{"compound": "diffusion of the Si self-interstitial along the coincidence interface of tetragonal MoSi2(110) with Ti-terminated TiN(111)", "system": "matched at 4:9 surface cells, rotated by 0.1°, TiN strained by 0.9% and 0.6%", "method": "RPBE", "remark": "the same calculation in r2SCAN missed its lab check; an idealized interface", "segregation energy from the same defect in bulk MoSi2 (negative if bound) [eV]": -1.70}